{"compound": "beta-Si3N4", "system": "Os_Si, charge +1, spin 1/2, about Cs symmetry, nucleus: Os with 4 N at 1.84 to 1.96 Å, part of the defect and with the most spin", "method": "r2SCAN on HSE06 geometries", "net spin on the atom (in its Voronoi cell) [electrons]": 0.540}
{"compound": "Y-doped ferroelectric HfO2 (Pca21, 6.25% cation substitution, 1.56% of O sites vacant for charge compensation) with dopants filling adjacent (001) cation planes one after another", "system": "Hf30Y2O63 cell at zero stress, coherent polarization reversal via the tetragonal structure", "method": "PBEsol", "remark": "not checked against measurements", "switching barrier [meV per formula unit]": 65.5, "energy of the reversed state relative to the start, with the dopants left in place [meV per formula unit]": 15.5}
{"compound": "3C-SiC:Mn (F-43m, [Mn] = 1.5×10²¹ cm⁻³, 3.12% of C sites)", "system": "dopants neutral and periodically arranged, cell fixed at undoped r2SCAN, Wyckoff site symmetry m, no SOC", "method": "LAK on r2SCAN geometries", "remark": "not checked against measurements; another form is close in energy, and other methods may prefer it", "magnetic moment per dopant [μB]": 1, "magnetic moment on Mn [μB]": 1.28, "magnetic moment on Mn's neighbors [μB]": -0.15}
{"compound": "bare θ-TaN(0001), ending in Ta", "system": "Cl atom (in Cl2Mo; bonded to Mo, and to 3 Ta of the surface) of reacted MoCl5 (split into Cl2Mo (on Ta) and 3 × Cl (on Ta)), adsorption density 1.12 nm⁻²", "method": "RPBE ΔSCF on r2SCAN+rVV10 geometries", "remark": "not checked against measurements; the surface is metastable, as it has a lower form; other products may be lower", "core-level Cl 2p3/2 binding-energy shift (relative to Cl bonded to H in gaseous HCl, after adding the adsorbate-free surface's work function) [eV]": -1.73}
{"compound": "F/Si(100)-(2×1) (1 ML, one F per dimer atom)", "system": "surface Si atom (bonded to F and 2 Si, and to O of the adsorbate; 1.4 Å below the adsorbate-free surface's top heavy atom) beside reacted CO2 (inserted into a surface Si-Si bond), adsorption density 0.85 nm⁻²", "method": "HSE06 ΔSCF on r2SCAN+rVV10 geometries", "remark": "other products may be lower", "core-level Si 2p3/2 binding energy (from the vacuum level of the adsorbate-free surface, calibrated to one measured line) [eV]": 107.75, "core-level Si 2p3/2 binding-energy shift (relative to the substrate's own line) [eV]": 2.03}
{"compound": "Si0.5Ge0.5(100)-(2×1), with one Cl on each dimer atom", "system": "C atom (bonded to 3 H and N; C-N 1.45 Å; one of 6 alike) of intact adsorbed Hf(NMe2)4, coverage 0.82 per nm²", "method": "r2SCAN+rVV10", "remark": "one random arrangement of the alloy; at best metastable, as a reacted form is lower", "shortest bond length C-H [Å]": 1.09, "longest bond length C-H [Å]": 1.10, "height above the adsorbate-free surface's top heavy atom [Å]": 3.7}
{"compound": "reaction of Cu(iPr-amd) with NH2 in the gas phase to form Cu(CH3CH(CH2)NC(CH3)NCH(CH3)CH3) + NH3", "system": "iPr-amd: N,N'-diisopropylacetamidinate", "method": "ωB97M-V//ωB97X-D3(BJ)", "remark": "this method missed its lab check on transition metals' reaction enthalpies", "reaction enthalpy at 298 K [kJ/mol]": -49.2, "Gibbs energy of reaction at 100 °C and 1 bar [kJ/mol]": -46.7, "Gibbs energy of reaction at 200 °C and 1 bar [kJ/mol]": -46.2, "Gibbs energy of reaction at 300 °C and 1 bar [kJ/mol]": -45.6, "Gibbs energy of reaction at 400 °C and 1 bar [kJ/mol]": -45.2}
{"compound": "fluorosilicate glass (SiOF) with 7% F (modelled as Si36F8O68)", "system": "reaction Si-F + H2S → Si-SH + HF of one molecule with one Si-F bond, at one 1.58 Å bond picked as typical, with the attacked Si bonded to F at 1.58, O at 1.61, O at 1.61 and O at 1.61 Å, and the leaving F to 1 Si", "method": "r2SCAN+rVV10", "remark": "the glass is a bond-switching model", "zero-point correction to the energy of the molecule beside the bond before it reacts (relative to the free gas and the empty glass) [eV]": 0.11, "zero-point correction to the transition-state energy (relative to the free gas and the empty glass) [eV]": 0.01, "zero-point correction to the reaction energy (from the free gas and the empty glass, with the by-product removed to the gas) [eV]": 0.03}
{"compound": "protonolysis reaction MoCl4(g) + HBr(g) → MoBrCl3(g) + HCl(g)", "method": "PW6B95-D3(BJ)//ωB97X-D3(BJ)", "remark": "the same calculation in ωB97M-V missed its lab check on transition metals' reaction enthalpies", "reaction enthalpy at 298 K [kJ/mol]": -8.4}
{"compound": "amorphous In-Ga-Zn oxide (In:Ga:Zn = 2:3:1)", "system": "O atom (bonded to 1 In and 2 Ga; 2.94 Å from the defect) at an O vacancy holding one H (charge +1; as H on metal; the missing O was bonded to 2 In and 2 Ga; nearest metals Ga at 1.9 Å, In at 2.3 Å, Ga at 2.5 Å, In at 2.8 Å and Ga at 3.6 Å)", "method": "r2SCAN", "remark": "such values missed their lab check; a learned potential made the glass", "quadrupole coupling C_Q of ¹⁷O [MHz]": 5.80, "field-gradient asymmetry η": 0.17}
{"compound": "the reaction HCOOH* → COOH* + H* on Ir(211) precovered with 1.6 (EtCp) per nm²", "system": "1.82 nm² cell", "method": "r2SCAN+rVV10//rev-vdW-DF2", "remark": "the same calculation in rev-vdW-DF2 missed its lab check on clean surfaces' barriers", "activation barrier from the adsorbed reactant [eV]": 0.33, "reverse activation barrier from the separately adsorbed products [eV]": 1.52}
{"compound": "ZnO", "system": "Mn_Zn, q = +1, S = 4/2, without phonon–carrier scattering, n_def = 1×10²⁰ cm⁻³", "method": "HSE06 (partly with r2SCAN force constants) + T-matrix and Boltzmann transport", "remark": "the same calculation in r2SCAN missed its lab check on dopants that give free carriers; the defect's scattering is probably a little low; leaves out scattering by the defect's spin or reorientation; from a small supercell, whose images affect the defect strongly; the longest shear waves are probably too slow", "mean phonon-defect scattering rate from the force-constant change alone (0.5 THz) [ns⁻¹]": 0.094, "mean phonon-defect scattering rate from the force-constant change alone (1 THz) [ns⁻¹]": 1.1}
{"compound": "gaseous Si(SiH3)F2", "system": "name: difluoro(silyl)silicon", "method": "G0W0@ωB97X-D3(BJ)//ωB97X-D3(BJ)", "remark": "not checked against measurements", "binding energy of occupied level 13 (counted from the highest, with levels of like energy grouped) [eV]": 37.4}
{"compound": "monoclinic HfO2", "space_group": "P2_1/c, monoclinic", "system": "Nb_Hf–In_Hf pair, total magnetic moment 1 μB for q = +1 and 0 μB for q = 0", "method": "HSE06", "mass-weighted displacement ΔQ between the charge states (+1/0) [amu^½ Å]": 3.22, "largest displacement of an atom between the charge states (+1/0) [Å]": 0.17}
{"compound": "a Si dangling bond (backed by three C) with N in place of the Si near the interface of SiO2 on the polar faces of 4H-SiC (model 2)", "system": "0.8 Å into the 4H-SiC from interface 1, the Si face, (0001), of 4H-SiC against SiO2", "method": "HSE06", "remark": "one site in one model", "net spin moment (charge state 0) [μB]": 0.00, "length of the N atom's shortest bond, to C (charge state 0) [Å]": 1.562, "intrinsic atomic orbital (IAO) charge of the N atom (charge state 0) [e]": -0.25}
{"compound": "aqueous-phase peracetic acid oxidation of the Si-Ge bond in a Si(GeH3)(OH)F-GeH3 cluster representing SiGe", "system": "3 additional explicit water molecules, 1 M etchant, stepwise oxidation, alternative to the lowest pathway found", "method": "LC-ωPBE-D3(BJ)/SMD//B3LYP-D4", "remark": "this method missed its lab check; ωB97M-V's barriers for Ge and SiGe are far above those from measured etch rates", "Gibbs energy barrier at 25 °C (largest rise from the reactants or any minimum reached first) [kJ/mol]": 89.3}
{"compound": "hydroxylated anatase TiO2(001) (4.7 terminal OH nm⁻²)", "system": "reaction O-H* + SiH2(NEt2)2 → O-SiH2(NEt2)* + HNEt2 (first ligand exchange), 1.28 nm² slab cell", "method": "r2SCAN+rVV10", "length of the new Si-O bond in the product [Å]": 1.68}
{"compound": "silicon nitride wet-etch step in which water, aided by NH3, cleaves the Si-N bond of the model cluster Si(NH2)F2-NHSiH3 in aqueous solution", "system": "plus 3 explicit H2O, etchant conc. 1 M, proceeding associatively", "method": "LC-ωPBE-D3(BJ)/SMD//B3LYP-D4", "remark": "this method missed its lab check; in ωB97M-V/SMD it lies below a neighboring minimum, so is no barrier from that side", "Gibbs energy of the fourth transition state relative to the separated reactants (H transfer, 25 °C) [kJ/mol]": -8.9, "Gibbs energy of the fifth transition state relative to the separated reactants (H transfer, 25 °C) [kJ/mol]": -14.2}
{"compound": "zircon-type HfSiO4", "system": "Mn_Hf, total magnetic moment 4 μB for q = +1 and 3 μB for q = 0", "method": "HISS", "remark": "the spin is unsure; this method missed its lab check", "transition level above valence band (+1/0) [eV]": 1.13, "transition level below conduction band (+1/0) [eV]": 7.08}
{"compound": "CuAl2", "space_group": "I4/mcm, tetragonal", "system": "Pd randomly substituted for Cu, concentration 36% on the copper sublattice, 11.9 per 100 sites overall", "method": "PBEsol", "typical distance from Pd to the nearest Pd [Å]": 3.73, "typical distance from Pd to the nearest Cu [Å]": 2.49, "typical distance from Pd to the nearest Al [Å]": 2.57, "typical distance from Cu to the nearest Cu [Å]": 2.40, "typical distance from Cu to the nearest Al [Å]": 2.54, "typical distance from Al to the nearest Al [Å]": 2.71}
{"compound": "HfZrO4", "space_group": "Pc, monoclinic", "system": "H_i–F_O pair, on the O sublattice with 1 Hf and 2 Zr neighbours, average bond length 2.11 Å, total magnetization 0 μB for q = 0 and 1 μB for q = -1", "method": "HSE06", "remark": "one charge is never the lowest (negative U); from an extrapolated curve; such barriers missed their lab check, and real ones can be far lower", "classical capture barrier from the configuration-coordinate curves (electron capture at charge 0) [eV]": 0.06, "Marcus capture barrier (electron capture at charge 0) [eV]": 0.06}
{"compound": "Pca2₁ Hf0.5Zr0.5O2 with 6.25% Lu on cation sites, compensated by vacancies on 1.56% of O sites", "system": "Hf15Zr15Lu2O63 SQS supercell, one configuration, matched to the polar phase's (001) plane at 0% biaxial strain, own lowest-energy orientation", "method": "HSE06 on r2SCAN+rVV10 geometries", "remark": "not checked against measurements", "theoretical band gap (counting any defect levels) [eV]": 4.93}
{"compound": "diamond-cubic Ge", "space_group": "Fd-3m", "system": "As on Ge's site next to Bi on Ge's site, net spin 1 μB at charge +1 and 0 μB at charge 0", "method": "DD-r2SCAN", "remark": "one charge is never the lowest (negative U); it has rearranged away from the named sites", "mass-weighted displacement ΔQ between the charge states (+1/0) [amu^½ Å]": 9.76, "largest displacement of an atom between the charge states (+1/0) [Å]": 0.88}
{"compound": "gaseous GaH(OH)", "system": "name: hydrido(hydroxo)gallium", "method": "binary-encounter-Bethe (BEB) theory on G0W0 levels//ωB97X-D3(BJ)", "remark": "this method missed its lab check", "peak total electron-impact ionization cross section [Å²]": 5.83}